Simulation summary

[r2SCAN ΔSCF on r2SCAN+rVV10 geometries] monoclinic HfO2(-111) hydroxylated to 2.3 bridged and 2.3 terminal OH groups/nm², Hf atom (in C2H6HfO2; bonded to 2 O, and to 3 O of the surface) of the adsorbed product of the step O-H* + O-Hf(OMe)3* → (O)2Hf(OMe)2* + MeOH (earlier: Hf(OMe)4 monomer binds at O-H and loses OMe as MeOH), at a coverage of 0.76/nm² (remark: its lab check passed, but had no case like this; the product may have lower forms; less sure for a transition metal in a compound): Hf 4f7/2 binding energy shift relative to the substrate peak = -0.24 eV, initial-state component of the Hf 4f7/2 binding energy shift with respect to the substrate line = -0.53 eV, screening component of the substrate-referenced hafnium 4f7/2 binding-energy shift = 0.29 eV